{"formula": "BGaP2", "sg": "R3m", "xc": "DFT (PBEsol)", "elastic constant C13 [GPa]": 50.73, "elastic constant C33 [GPa]": 282.1, "elastic constant C44 [GPa]": 73.13, "Poisson's ratio (Hill average)": 0.210, "Vickers hardness (empirical estimate) [GPa]": 12.13, "longitudinal speed of sound in a polycrystal [km/s]": 7.600}
{"formula": "AlGaSb2", "sg": "P-4m2", "case": "+2.4% isotropic strain within the (001) plane", "xc": "PBEsol+D3(BJ)", "calculated band gap [eV]": 0.2}
{"formula": "HgK4P2", "sg": "R-3m", "xc": "HSE06@PBE", "calculated smallest direct gap [eV]": 1.740}
{"formula": "Al4P3Sb", "sg": "R3m", "case": "lattice fixed to that of Al4P3As", "xc": "DFT (PBEsol)", "calculated band gap [eV]": 0.0}
{"formula": "AlB2-type NbB2", "sg": "P6/mmm", "xc": "WC", "remark": "doubtful", "density of states within about 0.4 eV of the Fermi level [states/eV per atom]": 0.321}
{"formula": "B2 MgLi", "sg": "Pm-3m", "xc": "DFT (PBEsol)", "electron-phonon coupling constant λ": 0.316, "electrons' mean free path at 300 K [nm]": 15.44}
{"formula": "hcp Ag", "sg": "P6_3/mmc", "case": "-0.5% isotropic strain within the (0001) plane", "xc": "DFT (PBEsol)", "phonon-limited resistivity at 300 K [μΩ cm]": 2, "experimental value": "unstrained Ag (Fm-3m): resistivity 1.59 μΩ cm (bulk)"}
{"formula": "PtZrGe", "sg": "F-43m", "case": "-2% uniaxial strain parallel to [110]", "xc": "SevenNet-l3i5 (machine-learned potential)", "remark": "without LO-TO splitting", "highest zone-center phonon frequency [cm-1]": 191}
{"formula": "Al3Pt2", "sg": "P-3m1", "case": "-0.5% uniaxial strain parallel to [0001]", "xc": "DFT (r2SCAN)", "resistivity times mean free path, ρλ (along c) [10⁻¹⁶ Ω m²]": 28.25, "energy relative to the unstrained cell [meV/atom]": 0.330, "uniaxial stress, positive in tension [GPa]": -1.370}
{"formula": "rutile SnO2", "sg": "P42/mnm", "case": "-1.5% biaxial strain in the (001) plane, other dimensions held", "xc": "MS2", "mean electron effective mass [m_e]": 0.20, "experimental value": "unstrained SnO2 (P42/mnm): electron mass 0.3 m_e (density-of-states)"}
{"formula": "A15 GaNb3", "sg": "Pm-3n", "case": "lattice fixed to that of Nb3Sn", "xc": "LAK", "density of states within about 0.2 eV of the Fermi level [states/eV per atom]": 1.547}
{"formula": "CuAl2", "sg": "P-3m1", "xc": "rVV10", "calculated band gap [eV]": 0.0, "experimental value": "CuAl2 (CuAl2 type, I4/mcm): band gap 0 eV (a metal, no gap)"}
{"formula": "Ta2PbO6", "sg": "P-31m", "xc": "PET-OMAD-S (machine-learned potential)", "bulk modulus [GPa]": 98}
{"formula": "Al2RuNi", "sg": "P4/mmm", "xc": "DFT (r2SCAN)", "density of states within about 0.2 eV of the Fermi level [states/eV per atom]": 0.327, "mean Fermi velocity [10⁵ m/s]": 5.558, "shear modulus (Hill average) [GPa]": 114.2, "Young's modulus (Hill average) [GPa]": 286.2, "elastic constant C11 [GPa]": 314.1, "elastic constant C12 [GPa]": 138.5}
{"formula": "RuZrNbC", "sg": "P-6m2", "xc": "DFT (PBEsol)", "volume [Å³/atom]": 14}
{"formula": "HfTa3C4", "sg": "Pm-3m", "xc": "DFT (r2SCAN)", "bulk modulus [GPa]": 317}